Zn5S3Se2 (R3m), Ga substituting for Zn (site 4 of 5), 6.67% Ga by DFT (PBEsol) (remark: doubtful: the moment doesn't fit the electron count, so bands are partly filled on this k-mesh) -> calculated largest gap near E_F 1.145 eV, calculated E_LUMO − E_HOMO 0.000 eV
molybdomenite (lead(II) selenite), two-dimensional crystal, 2-layer stack by rev-vdW-DF2 -> EA 2.89 eV